rev-vdW-DF2 predicts that the band of the Hf-O stretch of OH bonded to two Hf (mixed with the bend of OH bonded to two Hf; the higher in wavenumber of 2 such; one mode per cell) at the reacting site after the step O-H* + HfCl4 → O-HfCl3* + HCl on (-111) facet of monoclinic HfO₂ hydroxylated to 2.3 terminal and 2.3 bridging OH sites per nm² (1.3 nm² cell) (remark: not checked against measurements; the product may have lower forms; less sure, as it couples to atoms that were held) has an out-of-plane IR intensity per cell of 0.2 km/mol.
r2SCAN gives Zn2SnO4 (P4122) with F on 1.56% of the O sites (7.7×10²⁰ cm⁻³) (periodic array of neutral dopants, site beside 3 Zn and 1 Sn, at the undoped r2SCAN lattice, site symmetry 1, no spin-orbit coupling) (remark: the same calculation in HSE06 missed its lab check; another form is close in energy, and other methods may prefer it) a theoretical ΔEg (undoped host, same electron density, jellium background) of -0.010 eV, a shift of the absorption edge to higher energy in the dopant-free host with the same number of extra electrons in jellium of 0.955 eV, a m*e,opt of the undoped host at matched carrier density with jellium compensation of 0.398 m₀ and an unscreened ωp of the jellium-compensated pristine host at equal electron concentration of 1.63 eV.
RPBE on r2SCAN geometries gives a substitutional Bi impurity at the Ni site in Ni₂Al₃ (space group #164) (remark: not checked against measurements) a heat of solution of bismuth (references: bulk Bi and bulk Ni) of 4.46 eV.
HSE06 on r2SCAN geometries gives a Zn atom (bonded to 4 O at 1.93 to 2.04 Å) in amorphous In-Ga-Zn oxide (In:Ga:Zn = 5:1:6) (defect-free, quenched sample 5) (remark: such values missed their lab check; a learned potential made the glass) a ⁶⁷Zn quadrupolar coupling constant C_Q of -16.3 MHz.
r2SCAN predicts that a substitutional P impurity at the Al site in Ga₇AlAs₈ (space group #216) (an ordered alloy) has a number of unpaired electrons per defect of charge +2 of 0.0, a number of unpaired electrons per defect of charge +1 of 1, a number of unpaired electrons per defect of charge 0 of 0.0 and an on-site magnetic moment of P in the +1 charge state, integrated over the PAW sphere of 0.11 μ_B.
rev-vdW-DF2 predicts that IrF6 adsorbed on Ir(211) precovered with 7.3 O per nm² (1.09 nm² cell) (remark: this method missed its lab check on clean surfaces; the layer rearranges into a higher form than its reference, and a lower one may exist; an adsorbed state may be short-lived; it binds differently on the clean surface) has an adsorption energy difference from the bare surface (positive if weaker) of 1.35 eV.
rev-vdW-DF2 predicts that an ordered monolayer of the phosphonic acid C12H11O3P (R-PO(OH)2 → RPO3H* + H*, R = biphenyl-4-yl, H* on a surface anion) on clean rutile TiO₂(110) slab (3.49 molecules per nm², 2 per cell) (remark: this kind of calculation missed its lab check; sensitive to the slab's thickness; such changes were mostly too negative; protons moved, so the layer isn't quite the equation's product) has a change in work function after coating, taken as the vacuum-level step with band bending neglected of -1.79 eV.
r2SCAN+rVV10 predicts that the reaction Sn-O + H2 → Sn-H + H-O of one molecule with one Sn-O bond in ZnSnO₃ with an amorphous structure (at one 1.96 Å bond picked for a low transition state, with the attacked Sn bonded to 5 O, and the leaving O to 2 Zn and 1 Sn at angles of 104° and 124° to the bond, in the product) (remark: a learned potential made the glass; reducing the cations instead may be far more favourable; the attacked bond doesn't fully break) has a separation between the Sn under attack and the departing O of 2.19 Å, a distance from the molecule-derived attacking H to the attacked Sn site of 1.79 Å, a H–H separation between the attacking and transferring atoms of the molecule of 2.28 Å and a distance between the leaving-group oxygen and the transferring hydrogen of 1.01 Å.
PBEsol on r2SCAN geometries gives vacancy-mediated migration of Ir in ZrSi₂ (space group #63) (on Si's site, paired with a vacancy of Si, axes c < a < b) (remark: the same calculation in r2SCAN missed its lab check) an activation energy for diffusion with a frozen-in vacancy concentration of 1.84 eV.
HSE06 on r2SCAN geometries gives an In atom (neighbours O at 2.07, 2.12, 2.17 and 2.22 Å; H at 1.94 Å; nearest metal In at 3.25 Å; 1.94 Å from the defect) at an O vacancy holding one H (charge 0; as H on metal; the missing O was bonded to 2 In, 1 Ga and 1 Zn; nearest metals Zn at 1.9 Å, Ga at 2.0 Å, In at 2.5 Å, In at 3.0 Å and In at 3.6 Å) in a-InGaZnO (In:Ga:Zn = 3:2:1) (remark: not checked against measurements; a learned potential made the glass; it may ionize in a larger cell; this method's Ga and In couplings were 30 to 70% too small in two measured radicals; the isotropic part lacks core polarization; this form is never the stable one in HSE06) a ¹¹⁵In Fermi contact hyperfine coupling of 523 MHz, a ¹¹⁵In A-tensor principal value (smallest by absolute value) of 504 MHz, an A_mid(¹¹⁵In) (hyperfine principal value of intermediate magnitude) of 506 MHz and a principal value of A(¹¹⁵In) with the largest magnitude of 558 MHz.
r2SCAN predicts that an excess bromine atom in a-TaN (in one cell, at the most stable site, with nearby atoms Ta 2.63, Ta 2.70, Ta 2.70, N 2.72, N 2.76, N 2.95, N 2.99, Ta 3.12 Å away) (remark: a most stable site has a host atom moved to another place, and a lower one may have been missed; a learned potential made the glass) has a lowest of the three Br vibrational frequencies with host atoms fixed of 136 cm^-1, a ν2 of Br (fixed host, ν1 ≤ ν2 ≤ ν3) of 163 cm^-1 and a highest of the three Br vibrational frequencies with host atoms fixed of 218 cm^-1.
harmonic transition-state theory on rev-vdW-DF2 predicts that the reaction Ni(CH2CHCH2)(Cp)* → Ni(CH2CHCH2)* + (Cp)* on Si-terminated NiSi2(111) precovered with 2.6 N(CH3)2 per nm² (1.15 nm² cell) (remark: this method missed its lab check on clean surfaces' barriers; may be too fast, as any rise to the separated fragments isn't counted) has a log10(k1/s⁻¹), forward step, T = 200 °C of 7.7, a log10(k1/s⁻¹), forward step, T = 300 °C of 8.7, a log10(k1/s⁻¹), forward step, T = 400 °C of 9.4 and a log10(reaction probability per collision from the gas) at 300 °C, site blocking by the layer ignored of -0.1.
r2SCAN+rVV10 gives the etch step *AlF + HF(g) → *AlF-F + H (on 1 O) (HF splitting its H-F bond; once the site has reacted with 1 HF) on adsorbate-free amorphous Al₂O₃ (at a site with one Al that starts bonded to F at 1.66, O at 1.71, O at 1.79 and O at 1.83 Å, 1.11 nm² cell) (remark: not checked against measurements; one patch of a glass that a learned potential made) an E_act (adsorbed reactants → TS) of 0.33 eV, a ΔE‡ measured from the separated reactants of -0.68 eV and a reverse activation energy of 0.54 eV.
r2SCAN+rVV10 gives the reaction Si-H + NH3 → Si-NH2 + H2 of one molecule with one Si-H bond in Si₅₂N₅₆H₁₆ model of Si-rich a-SiN:H with 13% hydrogen content (at one 1.48 Å bond picked as typical, with the attacked Si bonded to H at 1.48, N at 1.75, N at 1.76 and Si at 2.25 Å, and the leaving H to 1 Si, at the transition state) (remark: the glass is a bond-switching model) a q_Bader(attacked Si) of 1.86 e, a Bader charge on the leaving H atom of -0.45 e, a Bader charge on the N atom of the molecule of -1.53 e and a q_Bader(transferred H) of 0.35 e.
r2SCAN gives an O atom (bonded to 3 In and 1 Zn at 2.04 to 2.41 Å) in amorphous In-Zn mixed oxide with a molar In-to-Zn ratio of 2:1 (defect-free, quenched sample 7) (remark: such values missed their lab check; a learned potential made the glass; the sign means little, as η is near 1) a nuclear quadrupole coupling constant C_Q of ¹⁷O of -3.30 MHz and an asymmetry parameter of the nuclear quadrupole interaction of 0.98.
rev-vdW-DF2 predicts that the band of the scissor of BH2 bonded to two Ge (one mode per cell) at the reacting site after the step BH3(g) → BH2* + H* (at the two atoms of one dimer (bare Ge and bare Ge)) on clean Ge(001)-2×1 (2.6 nm² cell) (remark: not checked against measurements; other bonds also changed, which the equation doesn't show; the product may have lower forms) has an out-of-plane IR intensity per cell of 8.4 km/mol.
rev-vdW-DF2//r2SCAN+rVV10 gives acetic acid adsorbed on hydroxylated monoclinic ZrO2(001), with 7.5 bridging OH per nm² (coverage 0.93 per nm², intact) (remark: not checked against measurements; at best metastable, as a reacted form is lower in r2SCAN+rVV10) an adsorption energy, defined as E(adsorbate/surface) − E(surface) − E(free adsorbate) of -1.18 eV.
HSE06 on r2SCAN geometries gives an O atom (bonded to 2 In and 2 Ga; 3.17 Å from the defect) at an O vacancy with one H 3.2 Å away (charge -1; as H on metal; the missing O was bonded to 3 In and 1 Ga; the metals nearest to the vacant site are Ga at 1.7 Å, In at 1.8 Å, In at 2.5 Å, Ga at 3.6 Å and Ga at 3.7 Å) in amorphous In-Ga oxide (In:Ga = 1:1) (remark: such values missed their lab check; a learned potential made the glass; metals trap two of the electrons, and in HSE06 such forms are almost never as stable as charge +1) a nuclear quadrupole coupling constant C_Q of ¹⁷O of 2.35 MHz.
r2SCAN predicts that an O atom (neighbours Ga at 1.93 Å (which has 3 O), Zn at 2.06 Å (5 O), In at 2.11 Å (6 O), In at 2.30 Å (6 O); 3.07 Å from the defect) at an O vacancy (charge 0; the missing O was bonded to 1 In, 1 Ga and 1 Zn; nearest metals Ga at 1.7 Å, Zn at 1.9 Å, In at 2.4 Å, Zn at 3.0 Å and Zn at 3.5 Å) in amorphous In-Ga-Zn oxide (In:Ga:Zn = 4:2:3) (remark: such values missed their lab check; a learned potential made the glass) has a nuclear quadrupole coupling constant C_Q of ¹⁷O of -2.14 MHz and an asymmetry parameter of the nuclear quadrupole interaction of 0.68.
RPBE//rev-vdW-DF2 gives the reaction H2* + I* → HI* + H* on Al-terminated Al3Ta(110) precovered with 6.5 I per nm² (1.4 nm² cell) (remark: the layer has a lower arrangement that the search missed; the layer rearranges into a higher form than its reference, and a lower one may exist; only an estimate, as no saddle converged) a difference in gas-referenced transition-state energy between the covered and clean surfaces (covered − clean) of 1.36 eV.
transition-state theory on r2SCAN+rVV10 predicts that the reaction AlMe3 → AlMe2* + Me* (dissociative adsorption) on bare (10-10) surface of wurtzite ZnO (1.34 nm² cell) (remark: this method missed its lab check on barriers) has a log10(k/s⁻¹) from the adsorbed state at 100 °C of -4.8, a log10(k/s⁻¹) from the adsorbed state at 200 °C of -1.0, a log10(k/s⁻¹) from the adsorbed state at 300 °C of 1.5 and a log10(k/s⁻¹) from the adsorbed state at 400 °C of 3.2.
rev-vdW-DF2 predicts that the band of the bend of OH bonded to Ga (the higher in wavenumber of 2 such; one mode per cell) at the reacting site before the step O-H* + O-AlCl2* → (O)2AlCl* + HCl (earlier: AlCl3 monomer binds at O-H and loses Cl as HCl) on amorphous InGaZnO₄ with a surface OH density of 6.9 nm⁻² (1.2 nm² cell) (remark: not checked against measurements; one small patch, and a learned potential made the glass; other bonds also changed, which the equation doesn't show) has an out-of-plane IR intensity per cell of 24 km/mol.
r2SCAN+rVV10 gives interstitial H near the interface of amorphous Al2O3 on SnO(001) (0.2 Å into the SnO from interface 1, bonded to 1 O at charge +1, bonded to 1 Sn at charge -1) (remark: one site in one model; the same calculation in HSE06 missed its lab check) an effective U for charge state 0 of -1.94 eV.
HSE06 predicts that a substitutional Pt impurity at the Ga site in luzonite Ga₃AlAs₄ (space group #215) (an ordered alloy) has a PL band width W(300 K) for electron capture by the 0 state of 0.23 eV.
r2SCAN gives an O atom (bonded to 2 In and 1 Zn at 1.95 to 2.08 Å) in amorphous In-Ga-Zn oxide (In:Ga:Zn = 2:3:1) (defect-free, quenched sample 7) (remark: such values missed their lab check; a learned potential made the glass) a nuclear quadrupole coupling constant C_Q of ¹⁷O of 5.32 MHz and an asymmetry parameter of the nuclear quadrupole interaction of 0.70.
RPBE//rev-vdW-DF2 predicts that the reaction Ru(cymene)(chd)* + O* → Ru(cyclo[C(CH(CH3)2)CHCHC(CH2)CHCH])(chd)* + OH* on Ru(0001) precovered with 7.5 O per nm² (1.59 nm² cell, chd: 1,3-cyclohexadiene, cymene: p-cymene) (remark: includes a transfer of charge that depends on the cell, and is probably overstated) has a reaction barrier referenced to the separately adsorbed reactants of 2.06 eV.
PBEsol on rescaled r2SCAN geometries predicts that a suspended 0.48 nm diameter [0001]-oriented nanowire of NbSi₂ (space group #180) (8 atoms per repeat, as Nb3Si5, 300 K, current along the wire) (remark: not checked against measurements; partly reconstructed from the ideal cut; very sensitive to the Fermi level) has a ballistic conductance Gb with EF shifted by -0.2 eV of 0.815 G₀, a ballistic conductance Gb with EF shifted by -0.1 eV of 0.996 G₀, a ballistic conductance Gb with EF shifted by +0.1 eV of 1.76 G₀ and a ballistic conductance Gb with EF shifted by +0.2 eV of 2.79 G₀.
binary-encounter-Bethe (BEB) theory on G0W0 levels//ωB97X-D3(BJ) predicts that gaseous MoO2Et (name: ethyldioxomolybdenum) (remark: not checked against measurements) has an electron-impact total ionization cross section (TICS) at 10 eV of 0.123 Å², an electron-impact total ionization cross section (TICS) at 12 eV of 0.567 Å², an electron-impact total ionization cross section (TICS) at 15 eV of 1.97 Å², an electron-impact total ionization cross section (TICS) at 20 eV of 4.90 Å², an electron-impact total ionization cross section (TICS) at 30 eV of 9.15 Å² and an electron-impact total ionization cross section (TICS) at 50 eV of 12.8 Å².
HSE06 predicts that a substitutional Ir impurity at the Ge site in rutile GeO₂ (space group #136) (charge +1, spin 1, about D2h symmetry, nucleus: O with 3 Ge at 1.88 to 1.90 Å, 3.92 Å from the atom with the most spin, mean of 8 alike) has a ¹⁷O A-tensor eigenvalue of smallest magnitude of -0.26 MHz, an oxygen-17 hyperfine interaction tensor eigenvalue with the middle absolute value of -0.32 MHz, a ¹⁷O principal hyperfine coupling constant (largest in magnitude) of -2.09 MHz and a core spin-polarisation contribution to A_iso(¹⁷O) of 0.37 MHz.
PW6B95-D3(BJ)//ωB97X-D3(BJ) gives the gas-phase insertion MoCp2Cl2 + SiH2 → Mo(SiH2Cl)Cp2Cl (remark: the same calculation in ωB97M-V missed its lab check on activation energies; spin-contaminated) an activation enthalpy at 298 K relative to the separated reactants on the singlet surface of -51.4 kJ/mol.
r2SCAN+rVV10 on rescaled rev-vdW-DF2 geometries predicts that silicon diffusion from below toward the Nb(110) surface (1.6 Si atoms/nm², from its most stable site 2.15 to 4.3 Å deep to that on the surface) (remark: not checked against measurements; metastable, as a structure with a displaced host atom lies lower; a lower route may have been missed; the saddle leads to a state with a displaced host atom; not the effective barrier, as the route passes a lower minimum that would trap the atom) has a saddle-point energy relative to the initial site, ZPE not included of 1.17 eV.
CCSD(T)//ωB97X-D3(BJ) predicts that the gas-phase oxidative addition Pt(CH3)2 + HF → PtH(CH3)2F (remark: the same calculation in ωB97M-V missed its lab check on transition metals' reaction enthalpies) has a molar reaction enthalpy ΔrH at T = 298 K of -22.8 kJ/mol.